DFT results

Crystal & Space group & Case & Method & Remark & Result \\
\hline
CoCuAl2 & P4/mmm & (110) surface, 10.2 Å film & PBE & - & E$_{surf}$ 1.54 J/m2 \\
HfTa$_{3}$O$_{8}$ & Pmmm, no. 47 & - & PBE & - & density of states within about 0.4 eV of the Fermi energy 0.386 states/eV per atom \\
Hf$_{3}$ZrO$_{8}$ & Amm2, no. 38 & - & r2SCAN & - & calculated largest spacing between adjacent energy levels near the Fermi level 4.960 eV; calculated E$_{LUMO}$ − E$_{HOMO}$ 4.960 eV \\
InAlPSb & P3m1, no. 156 & - & PBEsol & - & cell length a 4.238 Å; cell length c 6.953 Å; density 4.521 g/cm³; mean nearest-neighbor separation 2.489 Å; shortest nearest-neighbor distance 2.376 Å \\
γ-HMnO$_{2}$ & P2$_{1}$/c, no. 14 & neutral vacant O site ($\mathrm{Va_{O}}$) (4-fold site), 32-atom supercell & r2SCAN & - & total spin moment m$_{s}$ of the cell 0.000 Bohr magnetons; largest local magnetic moment (spin contribution) 3.753 Bohr magnetons \\
Ge$_{3}$Si$_{3}$N$_{8}$ & Pm, no. 6 & - & SCAN & doubtful: it includes the strain energy of another functional's geometry & ΔH$_{f}$ -0.72 eV per atom \\
zinc & - & thin film exposing the (10$\bar{1}$0) face, ~11 Å thick, outermost Zn replaced by Pb & MS2 & - & calculated energy band gap 0.00 eV \\
In3NPAs & P3m1 & - & PBEsol & - & density of states within about 0.4 eV of the Fermi energy 0.115 states/eV per atom \\
GaGe8Si3 & P1 & middle pair & PET-OMAD-S (machine-learned potential) & - & energy of the pair relative to the two isolated defects 0.317 eV \\
BNbO$_{4}$ (110) & I4$_{1}$/amd, no. 141 & film 6.7 angstroms in thickness & PBE0@PBE & - & calculated direct gap E$_{g}$,dir 5.492 eV \\
Na3BiO4 & P2/c & neutral Na vacancy (site 3 of 3), 32-atom cell, from the pure elements & r2SCAN & - & ΔE$_{f}$ 4.57 eV \\
Mo₂SSeTe₂ & P3m1 & point defect Sb(Te) (site 1 of 2), on 1 of 8 sublattice sites & PBE+D3(BJ) & - & energy of substitution 0.80 eV \\